Calculated properties

O8Sr3Ta2 in C2/c, (11-1) surface, outermost layer Sr (out of SrO), subsurface O (out of SrO) and O
functional: r²SCAN
energy separation of unfilled surface states below the conduction-band bottom: 0.35 eV
tensile surface stress τ averaged over in-plane directions: 1.1 N/m